Simulation summary

We ran spin-polarized r²SCAN+rVV10 on geometries relaxed without spin on a shorted metal-ferroelectric-metal structure of Pca2_1 ZrO2(001) with N-terminated VN(111) as top and bottom electrodes (thickness: 8 cation planes, electrodes: VN (B1) strained to the film, model: abrupt single-domain, P reference: cubic fluorite) (remark: the same calculation in HSE06 missed its lab check; the electrode is strained by up to 5.0%; an electrode reconstructed) and found that its hole injection barrier at the electrode to which the polarization points is 1.59 eV. When a short-circuited CoAl(110)/HfO2(001)/CoAl(110) capacitor with a ferroelectric Pca2_1 film (film: 8 cation layers, single domain, electrodes: CsCl-type CoAl strained to film, interfaces: abrupt, polarization reference: cubic fluorite) is calculated with r²SCAN+rVV10 (remark: the same calculation in HSE06 missed its lab check; the electrode is strained by up to 7.3%), the hole injection barrier at the electrode to which the polarization points is 2.15 eV.